DFT results

Boltzmann equation in PET-OMat, on a structure that the potential relaxed and DFT didn't predicts that cubic LiFe4InO8 in F-43m, no. 216 (temperature: 300, grain: 50) has an orientationally averaged lattice thermal conductivity κ_lat with grain-boundary scattering (d = 50 nm, T = 300 K, ML potential, BTE) of 4.78 W/m-K.
r2SCAN gives monoclinic MgZnSi2N4(201) surface in P21, no. 4 a γ_surf of 2.2 J/m^2.
r2SCAN+U predicts that Ti2NbO3 in P-62m has an E_f of -2.4 eV atom⁻¹.
r2SCAN gives tetragonal RuAl2 in I4/mmm, no. 139 a net spin moment of 0.0 μB per atom.
Experimentally, In0.5Ga0.5As (alloy, F-43m) has a thermal conductivity of 0.05 W/(cm K) (polycrystal, lattice part, minimum of the alloy series). r2SCAN+rVV10 predicts that CuAu-I ordered InGaAs2 in P-4m2 has a κ_ph,a (300 K, r2SCAN BTE) of 21.80 W/m-K, a lattice contribution to the thermal conductivity along b at room temperature (Boltzmann transport, r2SCAN meta-GGA) of 21.80 W/m-K, a phonon thermal conductivity along the c axis at room temperature from r2SCAN Boltzmann transport calculations of 19.13 W/m-K, a phonon mean-free-path at a normalised accumulated thermal conductivity of 0.5 at room temperature (Peierls–Boltzmann equation, r²SCAN) of 228.9 nm, an average lattice thermal conductivity κ_L at room temperature without isotope scattering (Boltzmann transport equation, r2SCAN) of 21.02 W/m-K and a Γ_4ph/Γ_total of heat-carrying phonons at room temperature (r2SCAN, BTE) of 12.0 %.
r2SCAN+rVV10 predicts that rhombohedral LaYZnGaGeAsO2 in R3m, no. 160 has a decomposition energy ΔE_d (compound minus competing phases) of 76 meV per atom.
PBEsol gives tetragonal V2Mo3H(107) surface in I-4m2, no. 119 a γ_surf of 3.0 J/m^2.
r2SCAN gives Ti3C2S in P63/mmc an E_f of -1.3 eV atom⁻¹.
r2SCAN+rVV10 gives orthorhombic LaScTe6 in Pmmn, no. 59 a crystallographic density D_x of 6.51 g/cm^3, a decomposition energy ΔE_d (compound minus competing phases) of 47 meV per atom, an E_coh of 3.96 eV atom⁻¹ and a DOS at the Fermi level of 0.27 per eV per atom.
r2SCAN predicts that Li2Cu4GeSi in P4/mmm has a net spin moment of 0.0 μB per atom.
r2SCAN predicts that tetragonal FeBe4 in I4/m, no. 87 has a site magnetic moment (max.) of 1.80 μ_B, a volume magnetization μ_0M of 0.00 T, an abs((N_↑ − N_↓)/(N_↑ + N_↓)) at E_F of 0.00 % and a ferromagnetic stabilization energy relative to the lowest competing magnetic order of -43 meV per magnetic atom.
r2SCAN+rVV10 gives triclinic Sn8Si4TeSe5S10 in P1, no. 1 a crystallographic density D_x of 4.38 g/cm^3, a decomposition energy ΔE_d (compound minus competing phases) of 43 meV per atom and an E_coh of 3.90 eV atom⁻¹.